Computed values

With HSE06 hybrid DFT, we obtain for Ga4Al2O9 (C2/m) a calculated minimum vertical gap between the valence and conduction bands of 4.88 eV.
With r2SCAN meta-GGA, we obtain for the titanium platinum nitride Ti3PtN (R-3c, No. 167) an energy of fluorine adsorption with the regularized-restored SCAN (r²SCAN) functional of -2.72 eV.
With r²SCAN+U, we obtain for the (100) facet of bismuth nickel vanadium oxide BiNiVO5 (P-1, No. 2) a surface energy of 0.5 J/m^2.
Calculations on the lanthanum gold antimonide La2Au3Sb (Pmm2, No. 25) with r²SCAN+rVV10 yield a magnetization M of 0.0 Bohr magnetons per atom.
Calculations on Ag3Ge5P6 (I-43m, No. 217) with HSE06 hybrid DFT yield a magnetization M of 0.0 Bohr magnetons per atom.
With r²SCAN+U+rVV10, we obtain for LaNi2SbO6 (P-1) a crystallographic density Dx of 6.76 g cm⁻³ and a formation energy with respect to competing phases of 106 meV atom⁻¹.
With r2SCAN meta-GGA, we obtain for the yttrium lead carbide Y10Pb4C3 (I4/mmm, No. 139) a magnetization M of 0.0 Bohr magnetons per atom.
With HSE06 hybrid DFT, we obtain for LaPN2 (C2/c) a calculated energy band gap of 1.8 eV.